Computed values

1. TlFrCl3 in R-3, no. 148: mBEEF calculated largest gap near EF 1.897 eV, calculated E_LUMO − E_HOMO 1.575 eV
2. NiRuSc2(110) in P4/mmm, no. 123, 13.5 Å film: LDA electron work function 4.18 eV
3. AuPd4La2Sb3 in C222, no. 21, Bi atom occupying a Sb lattice site (4-fold site), 1 in 9: r²SCAN electronic DOS in a window of about ±0.4 eV centered on the Fermi energy 0.425 states/eV per atom
4. Ni2ScSb in P6_3/mmc, no. 194: SevenNet-l3i5 (machine-learned potential) volume per atom 15.9 Å3/atom
5. 2H-tantalum(IV) selenide, Sb atom occupying a Se lattice site, 1 in 16: r2SCAN+D3(BJ) lattice parameter a 3.439 Å, cell parameter along the c axis 13.15 Å, ⟨dNN⟩ (dopant site, 3-fold coordination) 2.865 Å, volumetric strain based on volume per atom 0.844 %
6. AuTa5 in Cmmm, no. 65: HSE electronic DOS in a window of about ±0.2 eV centered on the Fermi energy 0.731 states/eV per atom
7. Sc5Si2Bi in Fmmm, no. 69, Zn atom occupying a Si lattice site, 1 in 8: r²SCAN electronic DOS in a window of about ±0.4 eV centered on the Fermi energy 1.040 states/eV per atom
8. Nb2TiSnS4Se4 in C2/m: rVV10 formation enthalpy -0.84 eV/atom
9. Pd2Co3Fe5 in C2/m, no. 12: GGA-PBEsol electronic DOS in a window of about ±0.4 eV centered on the Fermi energy 0.871 states/eV per atom, spin polarisation near the Fermi level -53.54 %, largest local magnetic moment (spin contribution) 2.762 μB
10. LaRh2CoB in P2/m, Zn substituting for Co, 1 in 6: HSE (remark: doubtful: the cell isn't fully relaxed) energy of substitution 0.44 eV
11. ordered Sr0.5Ca1.5Zn in P4mm, no. 99: r2SCAN+SOC electronic DOS in a window of about ±0.4 eV centered on the Fermi energy 0.778 states/eV per atom
12. rock-salt baria, Hf atom occupying a Ba lattice site, 1 in 16: TASK (remark: doubtful) cell spin magnetic moment 0.446 μB, largest local magnetic moment (spin contribution) 0.011 μB
13. AgAuScY(110) in F-43m, no. 216, 9.8 Å film: r²SCAN electron work function 3.44 eV
14. Al3CoSc2 in P6_3/mmc, no. 194: MACE-MPA-0 (machine-learned potential) volume per atom 16.6 Å3/atom
15. AgMn2Hf3 in P4/mmm, no. 123: PBEsol+SOC electronic DOS in a window of about ±0.2 eV centered on the Fermi energy 0.807 states/eV per atom
16. VCrRbCl6, (11-20)-oriented slab, about 9 Å thick, with I for the outermost Cl: HSE calculated VBM–CBM gap 0.87 eV
17. cubic strontium ferrate(IV), Ba atom occupying a Sr lattice site, 1 in 7: HSE cell spin magnetic moment 28 μB, largest local magnetic moment (spin contribution) 3.683 μB
18. Ca9Mg9Pd16Au2Si18 in Cm, close pair: MACE-MPA-0 (machine-learned potential) E_int of the pair (< 0 for attraction) -0.017 eV
19. CuLa3O6(110) in P2/m, no. 10, 12.6 Å film: r2SCAN+D3(BJ)-ATM calculated smallest direct gap 1.002 eV
20. Al3Cu7Ag2 in Imm2, no. 44, neutral missing Al atom (next to 2 Ag and 10 Cu), 36-atom cell: HSE electronic DOS in a window of about ±0.4 eV centered on the Fermi energy 0.239 states/eV per atom
21. Ni4CaSi6 in I-42m, no. 121, Sb atom occupying a Si lattice site (8-fold site), 1 in 18: LDA electronic DOS in a window of about ±0.4 eV centered on the Fermi energy 0.375 states/eV per atom
22. Rh3V in Pm-3m, no. 221, La atom occupying a vanadium lattice site, 1 in 8: OFR2 electronic DOS in a window of about ±0.4 eV centered on the Fermi energy 0.762 states/eV per atom
23. Pt3Ba2 in C2/c, no. 15, neutral interstitial Pt, 30-atom cell: rev-vdW-DF2 electronic DOS in a window of about ±0.4 eV centered on the Fermi energy 0.388 states/eV per atom
24. MnMg2CaSe4 in Fmmm, no. 69, neutral missing Ca atom, 32-atom cell, from the pure elements: MACE-MPA-0 (machine-learned potential) formation energy 3.47 eV
25. Heusler SnCo2Ti(110) in Fm-3m, no. 225, 4.2 Å film: GGA-PBEsol magnetic moment 0.00 μ_B/atom
26. alpha-VSr2O4 in I4/mmm, no. 139, K atom occupying a vanadium lattice site, 1 in 5: HSE03 cell spin magnetic moment 1 μB, largest local magnetic moment (spin contribution) 0.594 μB
27. TiPt2Cu in P4/mmm, (110) surface, 4.6 Å film: r²SCAN electron work function 4.71 eV
28. Zr3Ge2 in P4/mbm, Hf substituting for Zr (4-fold site), 1 in 18: r²SCAN lattice parameter a 7.208 Å, cell parameter along the c axis 3.745 Å, ⟨dNN⟩ (dopant site, 4-fold coordination) 2.821 Å, volumetric strain based on volume per atom -0.210 %
29. RuWTi2(110) in P4/mmm, no. 123, 8.7 Å film: optB88-vdW (remark: doubtful: it includes the strain energy of another functional's geometry) γ_surf 2.76 J/m²
30. GaBNP, neutral missing Ga atom in a sheet, 32-atom cell, from the pure elements: r²SCAN (remark: doubtful: it includes the strain energy of another functional's geometry) formation energy 5.55 eV
31. Hf2ZrCo3 in P4/mmm, (110) surface, 8.8 Å film: rVV10 electronic DOS in a window of about ±0.2 eV centered on the Fermi energy 0.733 states/eV per atom, spin polarisation near the Fermi level -0.33 %
32. La2Pt6Zn, (0001) film, about 12 Å thick (on the ordered crystal's own axes), with Ir for the outermost Pt: GGA-PBEsol electron work function 5.50 eV